Computed values

Task: estimate the r²SCAN result for TaWAu8 (No. 65).
Answer: lowest optical phonon at the zone centre (negative if imaginary) 40.98 cm⁻¹

Q: What does r²SCAN give for Hf3Al2B4 (R32) (-1.6% uniaxial strain along [1-100])?
A: The lowest optical phonon at the zone centre (negative if imaginary) is 115.2 cm⁻¹.